| crystal | symmetry | system | method | result |
|---|---|---|---|---|
| cubic ZnS | - | shear strain of +1.5% between the [001] and [110] directions | DFT (PBE) | strain energy per atom 0.660 meV atom⁻¹; shear stress τ 0.690 GPa |
| TiSi | Cmmm | +1.5% equibiaxial strain in (001) | r2SCAN meta-GGA | softest optical mode frequency at q = 0 (negative if unstable) 136.3 cm⁻¹ |
| zinc-blende GeC | - | -2.25% equibiaxial strain in (110) | GLLB-SC | direction-averaged hole mass mh (harmonic mean) 0.361 mₑ |
| IrCu | P-6m2 | - | DFT (PBEsol) | volume 13.0 Å^3/atom |